Computed values

the gas-phase reaction Mg(OAc)2 → Mg(OAc) + OAc | PBE0-D3(BJ) | r(Mg-O), leaving ligand, reactant geometry 1.999 Å | total Wiberg-Mayer bond order to the dissociating ligand 0.30 | Bader charge of the leaving ligand in the reactant -0.88 e | electronic dissociation energy to unrelaxed fragments 537 kJ mol⁻¹